DFT results

r2SCAN+rVV10 predicts that a 2D sheet of Co3 Ir1 Te8 in C2/m, no. 12 (1 layer) has an E_f of -0.03 eV per atom.
r2SCAN gives a neutral Ni vacancy (Vac_Ni) (site 3 of 5) in Ge1 Ni14 V1 in P4/mmm, no. 123 (32-atom cell) (remark: doubtful: the average over energy may be far from the value at the Fermi level itself, and can even change the other way) a DOS within ~0.4 eV of E_F of 1.003 states/eV per atom.
PBEsol predicts that Cl1 F5 Rb3 Rh1 in Cm, no. 8 (remark: doubtful: the cell and its end members may not have kept one structure) has a Rb₃RhCl₆–Rb₃RhF₆ mixing energy (P3̄m1 endmembers as reference) of 4.928 meV/atom.
PET-OMat-S (machine-learned potential) gives a neutral Yb vacancy (VYb) in Mn1 S4 Yb2 in Fd3̄m, no. 227 (28-atom cell, from the pure elements) a formation energy of 7.88 eV.
N12 gives Br incorporated on the I sublattice (BrI) (site 2 of 4) in I3 Mo1 in Pmmn, no. 59 (1 in 24) a computed largest eigenvalue gap in the neighborhood of the Fermi level of 0.803 eV and a computed E_LUMO − E_HOMO of 0.803 eV.
vdW-DF-C09 predicts that Bi1 Pd2 Sr1 in Pmmn, no. 59 has a DOS within ~0.4 eV of E_F of 0.491 states/eV per atom.
PET-OMAD-S (machine-learned potential) gives ordered Sn₀.₅Ge₀.₅Se₂ in P4̄2c, no. 112 a polycrystalline shear modulus in the Voigt-Reuss-Hill approximation of 10.35 GPa, a VRH-averaged elastic modulus E of 26.91 GPa, an elastic tensor component C11 of 34.62 GPa, an elastic tensor component C12 of 7.82 GPa, an elastic tensor component C13 of 23.13 GPa and an elastic tensor component C33 of 37.51 GPa.
rev-vdW-DF2 gives a (0 1 0)-oriented Ca1 Pt1 Si1 surface in Pnma, no. 62 (8.7 Å film) an E_surf of 1.23 J/m^2.
TASK gives ordered ZrTa₀.₅Nb₀.₅Te₄ in P3̄m1, no. 164 a DOS within ~0.4 eV of E_F of 0.405 states/eV per atom.
r2SCAN+SOC gives Au1 Ba1 Pd2 in R3̄m, no. 166 a DOS within ~0.2 eV of E_F of 0.336 states/eV per atom and a ⟨v_F⟩ of 8.270 10⁵ m/s.
HSE06 gives a (101̄0)-oriented Co1 Ga1 Y1 surface in P6̄2m, no. 189 (11.9 Å film) a DOS within ~0.2 eV of E_F of 0.597 states/eV per atom.
rVV10 gives Cl incorporated on the S sublattice (ClS) (site 1 of 3) in Mo1 S3 Se7 Ta4 in Cm, no. 8 (1 in 9) a ΔE_sub of -0.50 eV.
TM predicts that Y3MnAl3Si2 in P-62m (remark: not the ground state) has a total magnetic moment per atom of 0.23 μB/atom.
vdW-DF2 gives 2H-BaNiO3 in P63/mmc (remark: doubtful: it includes the strain energy of another functional's geometry) an E_f of -1.97 eV per atom.
OFR2 predicts that Hf incorporated on the Ta sublattice (HfTa) in Nb2 Ru1 Ta2 in I4/mmm, no. 139 (1 in 10) (remark: doubtful: it includes the strain energy of another functional's geometry) has a ΔE_sub of -0.24 eV.
AK13 predicts that Hf incorporated on the Cu sublattice (HfCu) in triclinic CuWO₄ (1 in 4) (remark: not the ground state) has a total spin moment per cell of 1 μB and a maximum local spin moment of 0.345 μB.
PBEsol gives Pt4AgCu5 in P4/mmm a lowest zone-center optical phonon frequency (negative if imaginary) of 42.83 cm^-1.
r2SCAN+SOC predicts that Cd incorporated on the Zr sublattice (CdZr) in N1 Zn3 Zr3 in Fd3̄m, no. 227 (1 in 12) has a DOS within ~0.4 eV of E_F of 0.539 states/eV per atom.
HSE06 predicts that Au incorporated on the Sn sublattice (AuSn) (3-fold site) in O4 Sn3 in P2₁/c, no. 14 (1 in 12) (remark: doubtful: it includes the strain energy of another functional's geometry) has a ΔE_sub of 4.54 eV.
TM gives Zr2Pt2AlBi in Fdd2 a computed largest eigenvalue gap in the neighborhood of the Fermi level of 0.904 eV and a computed E_LUMO − E_HOMO of 0.904 eV.
rVV10 gives a 2D sheet of In1 Sb2 Se1 in R3m, no. 160 (3 layers) a cleavage energy E_cl of 0.60 J/m^2.
GAM gives Al2 C4 Ta1 Ti5 in P3̄m1, no. 164 a DOS within ~0.4 eV of E_F of 0.352 states/eV per atom.
PET-MAD-S 1.6 (machine-learned potential) predicts that Sc incorporated on the Ti sublattice (ScTi) (next to 4 Cu and 4 Ru) in Cu1 Ru3 Ti4 in Pmmm, no. 47 (1 in 16) has a ΔE_sub of -0.19 eV.
optB86b-vdW predicts that a (10-11) film of AgCu2Sn4 (about 7 Å thick (on the ordered crystal's own axes)) has a vacuum work function of 4.30 eV.